DFT results

- NO adsorbed on Al/Cu-terminated θ-CuAl2(101): rev-vdW-DF2 shortest bond from adsorbate N to surface Al 1.93 Å, shortest bond from adsorbate O to surface Al 1.84 Å, shortest bond from adsorbate O to surface Cu 2.20 Å, N-O bond length within the adsorbate 1.52 Å